Simulation summary

Task: estimate the RPBE//r2SCAN+rVV10 result for the etch step (*Ge)2(*GeI)GeI + F2(g) → (*Ge)2GeIF + *GeIF (F2 breaking the Ge-Ge dimer bond) on (100) germanium with a 2×1 dimer reconstruction and every dimer atom singly I-terminated (1.28 nm² cell) (remark: not checked against measurements).
Answer: ΔE (separated reactants → product) -4.12 eV and net energy change from non-interacting reactants to product at the preferred site among those tested -4.08 eV

Task: estimate the BEEF-vdW on rev-vdW-DF2 geometries result for an ordered monolayer of the carboxylic acid C7HF5O2 (R-COOH → RCOO* + H*, R = pentafluorophenyl, H* on a surface anion) on clean wurtzite ZnO(10-10) (2.39 molecules per nm², 2 per cell) (remark: this kind of calculation missed its lab check; such changes were mostly too negative).
Answer: work function change upon coating (vacuum level shift, no band bending) -0.04 eV

Q: What does harmonic transition-state theory on optB88-vdW//rev-vdW-DF2 give for the surface reaction Ir(CH2CHCH2)(CO)3(ads) + O(ads) → Ir(CO)3(ads) + CH2CH(CH2)O(ads) on Ir(100) (remark: the same calculation in rev-vdW-DF2 missed its lab check on barriers; no saddle was found on the path)?
A: The log10 k_fwd (s⁻¹ per site, unit coverages) at 200 °C is -11.0, the log10 k_fwd (s⁻¹ per site, unit coverages) at 300 °C is -6.5, the log10 k_fwd (s⁻¹ per site, unit coverages) at 400 °C is -3.3 and the common logarithm of the rate constant of the back reaction in s⁻¹ per site, at 300 °C and unit coverages is -7.9.

Task: estimate the r2SCAN+rVV10 result for tetragonal (P42/nmc) HfO2 with Al on 12.5% of the cation sites and compensating vacancies on 3.12% of the O sites (clamped to the polar phase's (001) plane at -2% biaxial strain, in its own lowest orientation, one quasi-random Hf28Al4O62 cell) (remark: this method missed its lab check; a more distorted form of the stress-free polar phase is lower; the tetragonal cell is distorted, and is tetragonal only on average).
Answer: energy above the polar Pca2_1 film -55.7 meV per formula unit

Q: What does HSE06 on r2SCAN geometries give for thallium-doped Si3Ge (P-4m2) containing 7.5×10²⁰ cm⁻³ of substitutional Tl_Si (2.08% of that sublattice) (ordered alloy, periodic array of neutral dopants, site beside 2 Si and 2 Ge, at the undoped r2SCAN lattice, site symmetry mm2, no spin-orbit coupling) (remark: not checked against measurements; another form is close in energy, and other methods may prefer it)?
A: The number of free holes per dopant atom is 1.

Q: What does r2SCAN molecular dynamics give for the recoil ejection of GaF from the surface of initially bare amorphous InGaZnO4, then modified (O replaced by 2 F: 3.4 per nm²) (kick along the outward normal to the group GaF as a whole with ligands that it shared with its neighbours, which has 2 Ga-O, 2 Ga-F and 1 F-Zn bonds to the surface and whose Ga lies 1.52 Å below the highest atom, 1.16 nm² cell at 0 K) (remark: not checked against measurements; a learned potential made the glass)?
A: The est. post-escape outward K.E. of GaF3 (recoil energy 14.89 eV) is 0.06 eV.

Q: What does PBEsol ΔSCF on r2SCAN+rVV10 geometries give for a C atom (bonded to 3 H and N; one of 4 alike) of intact adsorbed Hf(NEtMe)4 on clean C54-TiSi2(001) (coverage 0.64 per nm²) (remark: its lab check passed, but had no case like this; the thin slab distorts; the surface is metastable, as it has a lower form)?
A: The E_B(C 1s) (E_F = 0, calibrated to one experimental line) is 285.51 eV.

Q: What does rev-vdW-DF2 give for a bilayer of WSSe (S-W-Se from the bottom) on WSSe (Se-W-S from the bottom) in AbA BcB stacking (under a vertical pressure of 8 GPa, sites lettered from the bottom, anions in capitals) (remark: not checked against measurements)?
A: The E_v vs. top-surface vacuum level is -4.381 eV and the conduction band minimum relative to the top vacuum level is -3.775 eV.

Q: What does PBEsol on HSE06 geometries give for manganese substituting for silicon in β-SiC (3C polytype, charge -2, spin 5/2, about Td symmetry, nucleus: C with 3 Si at 1.82 Å and 1 Mn at 2.06 Å, 2.06 Å from the atom with the most spin, mean of 4 alike)?
A: The isotropic ¹³C hyperfine coupling constant is -5.53 MHz, the dipolar ¹³C hyperfine coupling constant T (A∥ = a_iso + 2T) is 1.07 MHz and the spin-up minus spin-down electron count in the atom's Voronoi cell is 0.055 electrons.

Q: What does r2SCAN give for vacancy-assisted germanium migration in RuSi (space group Pm-3m, No. 221) (on Ru's site, paired with a vacancy of Ru, rich limits set by the pure elements or spontaneous vacancies, ignoring other compounds) (remark: this method missed its lab check; may not be converged with the cell's size; an upper bound; diffusion in real samples may be far faster)?
A: The Q with thermal equilibrium vacancies (Ru-rich limit) is 3.62 eV and the Q with thermal equilibrium vacancies (Si-rich limit) is 3.35 eV.

Q: What does optB88-vdW//rev-vdW-DF2 give for the reaction MoO2(acac)2* → MoO(acac)2* + O* on Mo(321) precovered with 7.8 O per nm² (1.67 nm² cell, acac: acetylacetonate) (remark: the same calculation in rev-vdW-DF2 missed its lab check on clean surfaces' barriers; the barrier may be far too high, as the top wasn't joined to the reactant; no saddle, as the path falls straight to the products)?
A: The ΔE_max of the proposed path vs. adsorbed reactant is 0.58 eV and the apparent barrier along the proposed path, referenced to the gas-phase reactant is -3.27 eV.

Task: estimate the rev-vdW-DF2 result for a heterobilayer with PtSe2 on top of polar CuGaP2Se6 (√3×√3 on 1×1 cells, rotated by 30°, the polar layer strained to fit, the polar layer's dipole towards PtSe2, which lies on its side with the Cu) (remark: not checked against measurements).
Answer: conduction band offset of PtSe2 relative to the polar layer 0.101 eV and PtSe2 CBM referenced to the vacuum level on the polar-layer side -4.874 eV

Task: estimate the r2SCAN+rVV10 result for one H2O molecule in amorphous-phase Nb2O5 (at one cell's bottleneck, centred 2.38 Å from the nearest atom of the undisturbed glass, closest contact H to O 1.65 Å, at the transition state) (remark: a learned potential made the glass; bonds of the glass change; for the intact gas, which may also react with the glass; a lower path may be missing).
Answer: guest harm. vib. freq. (7th highest, glass fixed) 240 cm^-1 and guest harm. vib. freq. (8th highest, glass fixed) 210 cm^-1

Q: What does r2SCAN give for one impact of a neutral 25 eV Ar atom on α-cristobalite SiO2(101) with 4.9 single silanols per nm², after adding 2.5 HCl per nm² (incident along the normal, aimed at a point 0.1 Å from the highest Si atom, on a line that passes 1.16 Å from H 0.5 Å above the top and 0.81 Å from O 0.1 Å below the top, slab at 0 K) (remark: not checked against measurements; a longer run might end differently; one trajectory, not a mean)?
A: The E_final − E_initial (relaxed slab + outgoing species at rest vs. untouched slab + free projectile) is 0.61 eV.

Task: estimate the rev-vdW-DF2 result for the band of the rock of CH3 bonded to N (the 2nd highest in wavenumber of 4 such; one mode per cell) at the reacting site after the step N-H* + Hf(NMe2)4 → N-Hf(NMe2)3* + HNMe2 on amorphous Si3N4 with surface NH2 (4.3 nm⁻²) and NH (4.3 nm⁻²) (1.2 nm² cell) (remark: not checked against measurements; one small patch, and a learned potential made the glass; the product may have lower forms).
Answer: IR intensity per cell with the field normal to the surface 0.4 km/mol

Task: estimate the r2SCAN on HSE06 geometries result for an arsenic–iron defect pair (As_N–Fe_Ga) in GaN (charge 0, spin 5/2, about C3v symmetry, nucleus: Fe with 3 N at 1.95 Å and 1 As at 2.30 Å, part of the defect and with the most spin).
Answer: spin-up minus spin-down electron count in the atom's Voronoi cell 3.853 electrons